Simulation summary

low-density amorphous InGaZnO₄ (5.24 g/cm³), Zn atom (neighbours O at 1.87, 1.90 and 1.92 Å; nearest metal Ga at 3.15 Å; 2.96 Å from the defect) at an O vacancy (charge +2; the missing O was bonded to 1 In and 2 Zn; nearest metals Zn at 2.2 Å, In at 2.4 Å, Zn at 3.0 Å, Ga at 3.1 Å and Ga at 3.2 Å)
functional: LAK ΔSCF on r2SCAN geometries
remark: not checked against measurements; a learned potential made the glass; without the cell's charged background, about 0.2 eV higher per unit of positive charge
Zn 2p binding energy relative to the average for zinc in the defect-free film: 1.18 eV

bare Ru(0001), reaction CH3S* → CH3* + S* at a full inhibitor layer of methanethiol (bound by MeSH → CH3S* + ½ H2; 6.3 per nm²), 1.57 nm² cell
functional: rev-vdW-DF2//r2SCAN+rVV10
remark: r2SCAN+rVV10 missed its lab check on layers' densities and losses; the products may lie far above their lowest places
energy of reaction to the adsorbed products: -0.02 eV

scandium-doped Hf₀.₅Zr₀.₅O₂, antipolar orthorhombic phase (Pbca), 6.25% of cation sites doped, 1.56% of oxygen sites vacant as compensation, clamped to the polar phase's (111) plane at -1% biaxial strain, in its own lowest orientation, one quasi-random Hf15Zr15Sc2O63 cell
functional: r2SCAN+rVV10
volume/cation: 32.98 Å^3
average biaxial film stress σf (compressive negative): -3.4 GPa

Ga₀.₇₅Sc₀.₂₅N with 2.08% cation-site Gd doping in the layered-hexagonal (h-BN-type) phase, layers held planar, stress-free, one quasi-random Ga35Sc12GdN48 cell
functional: HSE06 on r2SCAN+rVV10 geometries
remark: not checked against measurements
total energy relative to the wurtzite structure: 269.3 meV per formula unit

oxygen-deficient Mg-doped rutile TiO₂ (1 Ti-site Mg and 1 O vacancy in 8 f.u.), lowest arrangement found, (001) film at -2% biaxial strain, space group Cm
functional: r2SCAN+rVV10
remark: not checked against measurements
average Mg–ligand bond length: 1.969 Å
smallest nearest-neighbor distance around Mg: 1.937 Å
ECoN(Mg): 4.9
max. Mg displacement from ideal site: 0.14 Å
average Ti–ligand bond length: 1.921 Å
smallest nearest-neighbor distance around Ti: 1.755 Å

Mo (bcc) Σ57[1-10](445) STGB
functional: r2SCAN
distance from the center of the largest interstitial hole to the nearest nucleus: 2.15 Å

wurtzite AlN co-doped with Zn (12.5% of cation sites) and Zr (12.5% of cation sites), stress-free, one quasi-random Al36Zn6Zr6N48 cell
functional: HSE06
remark: not checked against measurements
unit-cell dimension a: 3.202 Å
c-axis length: 5.016 Å

SrZrO₃ with the perovskite structure, (111) film at -2% biaxial strain, space group P21/c, pseudocubic axes a ≤ b ≤ c
functional: LDA
remark: not checked against measurements
length of lattice vector a: 4.010 Å
b: 4.035 Å
cell length c: 4.035 Å
Vf.u.: 65.21 Å^3
average bond angle at anions shared by neighboring octahedra: 153.3 degrees
largest departure of a unit-cell angle from 90°: 1.7 degrees

otherwise clean Si(001)-2×1 with in-plane strain ε∥ = −3.0%, reaction GeH3* → GeH2* + H* (decomposition of an adsorbed fragment; the group's H moves to a surface Si atom that is two bonds from its site, and its Ge atom bonds to a surface Si atom that is bonded to its site) at the two atoms of one dimer (Si-GeH3 and Si-H), 2.22 nm² cell
functional: transition-state theory on HSE06-D3(BJ)//r2SCAN+rVV10
remark: r2SCAN+rVV10 missed its lab check on barriers; a bare dimer is flat rather than buckled in some state; a state with two lone dangling bonds may have a lower, spin-polarized form
log k (base 10, s⁻¹), 400 °C: 7.2
log k (base 10, s⁻¹), 600 °C: 8.4
log k (base 10, s⁻¹), 800 °C: 9.3
log k (base 10, s⁻¹), 1000 °C: 9.8

acetylacetone (enol) adsorbed on bare TiN(111), ending in Ti, coverage 1.08 per nm², intact
functional: r2SCAN+rVV10
remark: may include a change of the slab's magnetic state; the slab's magnetism is unchecked; the slab's magnetism is probably much exaggerated; at best metastable, as a reacted form is lower in r2SCAN+rVV10
slab deformation energy: 0.29 eV
molecular deformation energy on adsorption: 5.97 eV
interaction energy of adsorbate and substrate frozen in their adsorbed geometries: -10.62 eV
dispersion component of the adsorption energy from the nonlocal correlation functional: -0.66 eV

added Al atom in a-LaAlO₃, Fermi level at mid-gap
functional: r2SCAN
remark: not checked against measurements; a learned potential made the glass
thermodynamically stable charge state: 3 e

polar orthorhombic (Pca21) HfO₂ with Gd on 6.25% of the cation sites and compensating vacancies on 1.56% of the O sites, (001) film at -2% biaxial strain, one quasi-random Hf30Gd2O63 cell
functional: r2SCAN
remark: not checked against measurements
mean static dielectric constant at fixed strain: 20.4
ε⊥ (static, normal to the film plane, fixed strain): 22.2
average high-frequency dielectric constant ε∞: 4.68
static k value along the long a-axis at fixed strain: 18.0
ε22^S (static): 21.1
polar-axis (c) static dielectric constant, strain-clamped: 22.2

monoclinic HfO2 (P21/c), Sn on Hf's site next to a vacancy of O, charge +1, spin 1/2, on the O site with 3 Hf at a mean 2.08 Å, about C1 symmetry, nucleus: O with 2 Hf at 2.04 to 2.12 Å and 1 Sn at 2.07 Å, 2.07 Å from the atom with the most spin
functional: HSE06
remark: this charge is never the stable one
isotropic ¹⁷O hyperfine constant A_iso: -66.8 MHz
¹⁷O axial hyperfine parameter b with A∥ = a + 2b: -13.6 MHz
e²qQ/h for ¹⁷O: -3.65 MHz
ηQ: 0.32
net unpaired spin inside the atomic Voronoi polyhedron: 0.092 electrons
Ns↑ − Ns↓ in the atom's PAW sphere: 0.008 electrons

defect complex of Mg_Zn and H near the interface of amorphous HfO₂ on amorphous InGaZn₄O₇, 2.3 Å into the amorphous InGaZn4O7 from interface 1
functional: r2SCAN
remark: one site in one model; this method missed its lab check
O–H bond length in charge state +1: 0.980 Å
harmonic O-H stretch wavenumber, charge state +1: 3387 cm^-1
anharmonic O-H stretch vibration wavenumber, q = +1: 3089 cm^-1
harmonic ν̃(O–D) for defect charge +1: 2466 cm^-1
anharmonic O-deuterium stretching vibrational frequency in the +1 charge state: 2309 cm^-1

the gas-phase reaction Al(iPr-amd)(CH3)2 → Al(iPr-amd)(CH3) + CH3, iPr-amd: N,N'-diisopropylacetamidinate
functional: r2SCAN-D4//PBE0-D3(BJ)
remark: not checked against measurements
ΔHr(T = 298 K): 330.9 kJ/mol

Ce dopant on the Hf site at the 180° (100) domain wall in orthorhombic Pca2_1 Hf₀.₅Zr₀.₅O₂, with the tetragonal pattern reversed and the polar layers in register, cations ordered in planes that alternate along c, charge 0, defect at (0, 0, 0) of the non-polar parent's cell, one defect per 51 Å² of wall, wall moving with oxygen crossing the cation plane
functional: LDA on r2SCAN+rVV10 geometries
remark: not checked against measurements; the wall slides freely from some places
highest overall energy barrier for domain-wall motion past the defect in the easier direction: 0.369 eV
highest overall energy barrier for domain-wall motion past the defect in the harder direction: 0.409 eV

Σ75 (7-51)[11-2] symmetric tilt grain boundary in rock-salt TaC
functional: r2SCAN
remark: not checked against measurements; a lower structure may exist; may depend on the cell's size
EGB: 2.342 J/m^2
BFV (boundary free volume per unit area): 0.49 Å

dissociative electron ionisation of an isolated Ge(O)H molecule into GeO⁺, atomic hydrogen and 2 outgoing electrons
functional: B2GP-PLYP-D3(BJ)//ωB97X-D3(BJ)
remark: not checked against measurements
thermodynamic threshold (T = 0 K): 11.40 eV

cadmium(II) sulfide (#186), I1 stacking fault on (0001), repeated every 51 Å
functional: TASK on r2SCAN geometries
remark: not checked against measurements
calculated BGN: 0.013 eV
valence band edge shift with respect to the perfect crystal: 0.003 eV
CBM shift relative to the perfect crystal: -0.010 eV

the transition state in the aqueous cleavage of the Ta-N bond of TaO(OH)2-NHTaO(OH)2 (a cluster model of the oxidised surface of a nitride of Ta) by water, 3 further explicit waters, in pure water, hydrolysis; at this point: Ta-N breaks
functional: ωB97M-V/SMD//B3LYP-D4
Wiberg bond index of the Ta–N bond to the leaving group: 0.04
IAO charge on the central Ta atom: 1.94 e
IAO partial charge of the leaving nitrogen atom: -0.93 e

Pd at the coincidence heterointerface formed by Ta-terminated trigonal Ta₂N(0001) and Cu(111), substituting for Cu 3.2 Å from the interface plane, one solute atom per 0.72 nm², matched at 13:9 surface cells, rotated by 13.9°, Ta2N strained by -1.2% and -1.2%
functional: r2SCAN
remark: not checked against measurements; an idealized interface, with no sites tried inside the Ta2N
E_seg relative to a substitutional site in bulk Cu (negative if bound): -0.05 eV

alpha-aluminium oxide (#167), V_O, charge +1, spin 1/2, about C2 symmetry, nucleus: Al with 5 O at 1.79 to 1.96 Å, 2.94 Å from the atom with the most spin, mean of 2 alike
functional: DD-PBE0 on HSE06 geometries
²⁷Al quadrupolar coupling constant: 5.24 MHz
net unpaired spin inside the atomic Voronoi polyhedron: 0.110 electrons

Rh(acac)2(ad) + O(ad) → Rh(CH₃C(O)CHC(CH₂)O)(acac)(ad) + OH(ad) on the (111) face of rhodium, acac: acetylacetonate
functional: harmonic transition-state theory on rev-vdW-DF2
remark: this method missed its lab check on barriers
log10 of the site-normalized forward rate constant in s⁻¹ at unit coverages, 200 °C: 3.7
log10 of the site-normalized forward rate constant in s⁻¹ at unit coverages, 300 °C: 5.3
log10 of the site-normalized forward rate constant in s⁻¹ at unit coverages, 400 °C: 6.5
log10 of the reverse rate coefficient in s⁻¹ per surface site at 300 °C, for unit coverages of the reacting species: 3.7

bare W(110), reaction SiH3(NiPr2) → SiH2(NiPr2)* + H* (SiH3(NiPr2) = (diisopropylamino)silane) at a full inhibitor layer of (dimethylamino)trimethylsilane (bound by SiMe3(NMe2) → SiC5H14N* + ½ H2; 2.0 per nm²), 1.48 nm² cell, gas at 10 Pa
functional: transition-state theory on optB88-vdW//r2SCAN+rVV10
remark: not checked against measurements; an unconfirmed saddle; other bonds change too; the inhibitors move aside, over an unknown barrier; with estimated vibrations
log10 of the backward rate constant (s⁻¹) at 250 °C: 4.8

gaseous RuH(PF3)3⁺, singlet, cation of: hydridotris(trifluorophosphine)ruthenium
functional: ωB97X-D3(BJ)
widest P–Ru–P angle: 168 degrees

gas-phase dissociation GeH2(py)⁺ → GeH(py) + H⁺, py: pyridine
functional: ωB97M-V//ωB97X-D3(BJ)
remark: not checked against measurements
energy of dissociation at 0 K: 9.59 eV

free-standing (101) slab of polar orthorhombic (Pca21) Hf₀.₅Zr₀.₅O₂ with 12 cation layers, polar axis c, Hf and Zr in alternate planes, with 3 H2O taken up on each face and 1 × (H⁺ taken off on the positive face and H⁺ added on the negative face) per 37 Å² cell
functional: r2SCAN+rVV10
remark: not checked against measurements
surface energy per unit area (mean of both faces, relative to the crystal and free H2O at 0 K): -0.1 J/m^2
E_form from bulk monoclinic P21/c and free molecular H₂O at 0 K: 22.2 meV per cation
E(parent bulk) − E(monoclinic P21/c bulk): 38.7 meV per cation
reaction energy per cell of the bare film taking up H₂O (negative when exothermic): -11.084 eV

gas-phase dissociative electron attachment e⁻ + BMe2(NMe2) → BMe(NMe2)⁻ + CH3
functional: CCSD(T)//ωB97X-D3(BJ)
remark: not checked against measurements
thermodynamic threshold (T = 0 K): 4.33 eV

alpha-quartz silicon dioxide (#154), Fᵢ, charge 0, spin 1/2, about C1 symmetry, nucleus: O with 2 Si at 1.61 to 1.62 Å, 2.21 Å from the atom with the most spin
functional: DD-PBE0 on HSE06 geometries
isotropic ¹⁷O hyperfine constant A_iso: -70.6 MHz
¹⁷O axial hyperfine parameter b with A∥ = a + 2b: -18.0 MHz
e²qQ/h for ¹⁷O: -5.54 MHz
net unpaired spin inside the atomic Voronoi polyhedron: 0.098 electrons

single gas-phase pair of neutral Na and Ru atoms, lowest electronic state found, relative to the separate atoms
functional: scalar-relativistic MP2
remark: not checked against measurements
interatomic potential at 0.6 Å: 524.8 eV
interatomic potential at 0.7 Å: 311.8 eV
interatomic potential at 0.8 Å: 195.8 eV
interatomic potential at 0.9 Å: 127.4 eV
interatomic potential at 1 Å: 82.30 eV
interatomic potential at 1.1 Å: 53.20 eV

gas-phase reaction ZrCp2Cl2 + H2O → ZrCp2Cl(OH) + HCl
functional: PBE0-D3(BJ)
remark: not checked against measurements
298 K reaction enthalpy: 54.8 kJ/mol
reaction entropy at 298 K and 1 bar: 4 J/(mol K)

inward diffusion of F at the Si-terminated CoSi2(111) surface, 2.0 F atoms/nm², from its most stable site on the surface to that up to 2.58 Å deep
functional: rev-vdW-DF2 + harmonic transition-state theory
remark: not checked against measurements; the thin clean slab is slightly more stable with its upper planes slid; the saddle leads to a state with a displaced host atom
lg(k/s⁻¹) at 200 °C: -35.6
lg(k/s⁻¹) at 300 °C: -27.3
lg(k/s⁻¹) at 400 °C: -21.5